With HSE06, we obtain for AuCu3-type HoGa<sub>3</sub> a calculated density of 8.19 g/cm³ and a formation energy with respect to competing phases of 16 meV atom⁻¹. Measurements on HoGa3 (δ, β-PuAl3 type, P63/mmc) find a density of 8.26 g/cm³ (X-ray diffraction).
With r2SCAN, we obtain for Pb8Cr7OsO32 (space group P1) a calculated density of 6.34 g/cm³, a formation energy with respect to competing phases of 17 meV atom⁻¹ and a cohesive energy (E<sub>coh</sub>) of 4.72 eV atom⁻¹.
Calculations on HgZn3Ga4Sb4Te4 (space group Cm) (no spin) with r2SCAN+rVV10 yield a calculated density of 5.98 g/cm³ and a cohesive energy (E<sub>coh</sub>) of 2.75 eV atom⁻¹.
With r2SCAN+rVV10, we obtain for Cs<sub>7</sub>CaTe<sub>5</sub>F<sub>23</sub> (space group P-1) a calculated density of 4.50 g/cm³, a formation energy with respect to competing phases of 112 meV atom⁻¹ and a cohesive energy (E<sub>coh</sub>) of 3.74 eV atom⁻¹.
Calculations on Cs<sub>2</sub>(N<sub>3</sub>)I (space group I4/mmm) with r2SCAN+rVV10 yield a calculated density of 4.09 g/cm³, a formation energy with respect to competing phases of -5 meV atom⁻¹ and a cohesive energy (E<sub>coh</sub>) of 3.67 eV atom⁻¹.
Calculations on Ca<sub>2</sub>MgSe<sub>2</sub>F<sub>2</sub> (space group R-3m) with r2SCAN yield a calculated density of 3.76 g/cm³, a formation energy with respect to competing phases of 113 meV atom⁻¹ and a cohesive energy (E<sub>coh</sub>) of 4.67 eV atom⁻¹.
With r2SCAN, we obtain for Ti<sub>2</sub>OsO<sub>6</sub> (space group P4<sub>2</sub>/mnm) a calculated density of 6.66 g/cm³, a formation energy with respect to competing phases of 49 meV atom⁻¹ and a cohesive energy (E<sub>coh</sub>) of 6.36 eV atom⁻¹.
Calculations on NaLi<sub>5</sub>BeTe<sub>4</sub> (space group C2/c) with optB86b-vdW yield a calculated density of 3.61 g/cm³ and a formation energy with respect to competing phases of 78 meV atom⁻¹.
With r2SCAN, we obtain for Nb7As2S14 (space group P21) a calculated density of 4.64 g/cm³, a formation energy with respect to competing phases of 32 meV atom⁻¹, a cohesive energy (E<sub>coh</sub>) of 5.08 eV atom⁻¹ and a total density of states (TDOS) at E<sub>F</sub> of 0.17 per eV per atom.
Calculations on ZrTiMo<sub>2</sub>O<sub>10</sub> (space group P-1) with r2SCAN+rVV10 yield a calculated density of 4.64 g/cm³, a formation energy with respect to competing phases of 61 meV atom⁻¹ and a cohesive energy (E<sub>coh</sub>) of 6.35 eV atom⁻¹.
Calculations on 3R-NbS<sub>2</sub> with r2SCAN+rVV10 yield a calculated density of 4.40 g/cm³ and a formation energy with respect to competing phases of 0 meV atom⁻¹. Measurements on it find a density of 4.4 g/cm³ (rhombohedral, 298 K).
Calculations on Cu<sub>2</sub>Se (space group Pnnm) with r2SCAN+rVV10 yield a calculated density of 6.98 g/cm³, a formation energy with respect to competing phases of 74 meV atom⁻¹, a cohesive energy (E<sub>coh</sub>) of 3.72 eV atom⁻¹ and a total density of states (TDOS) at E<sub>F</sub> of 0.02 per eV per atom. Measurements on Cu2Se (phase not stated) find a density of 6.75 g/cm³ (303 K) and a cohesive energy of 3.34 eV per atom (heats of formation).
Calculations on TiCuSn (space group P63mc) with r2SCAN yield a calculated density of 7.59 g/cm³, a formation energy with respect to competing phases of 8 meV atom⁻¹, a cohesive energy (E<sub>coh</sub>) of 4.18 eV atom⁻¹ and a total density of states (TDOS) at E<sub>F</sub> of 0.39 per eV per atom.
With r2SCAN, we obtain for Mg<sub>4</sub>NbRh<sub>4</sub>Zn (space group Cmmm) a calculated density of 6.94 g/cm³, a formation energy with respect to competing phases of 28 meV atom⁻¹, a cohesive energy (E<sub>coh</sub>) of 4.16 eV atom⁻¹ and a total density of states (TDOS) at E<sub>F</sub> of 0.23 per eV per atom.
Calculations on MnNi<sub>2</sub>Ga<sub>3</sub> (space group P-3m1) with r2SCAN yield a calculated density of 8.25 g/cm³, a formation energy with respect to competing phases of 112 meV atom⁻¹, a cohesive energy (E<sub>coh</sub>) of 3.78 eV atom⁻¹ and a total density of states (TDOS) at E<sub>F</sub> of 0.39 per eV per atom.
With r2SCAN, we obtain for NaMg<sub>6</sub>AlGe<sub>3</sub>O<sub>13</sub>(OH)F (space group P-1) a calculated density of 3.68 g/cm³.